DFT results

| Crystal | Symmetry | Theory | Formation energy [eV/atom] |
|---|---|---|---|
| hexagonal Cl2INa | P6_3/mmc | PBEsol+D3(BJ) | -1.22 |